{"formula": "aqueous cleavage of the Si-O bond of Si(OH)3-OAl(OH)3⁻ (a cluster model of a silicate of Al) by water (helped by H3PO4)", "case": "3 further explicit waters, etchant at 1 mol/L, an alternative to the lowest path found, associative path", "xc": "r2SCAN-D4/SMD//B3LYP-D4", "remark": "this method missed its lab check; the metal has fewer neighbors than in many solids, so may react far more easily than its film; the metal may hold too few waters; forms with a further bridge, which can be much lower, were left out", "Gibbs energy barrier at 25 °C (largest rise from the reactants or any minimum reached first) [kJ/mol]": 70.8}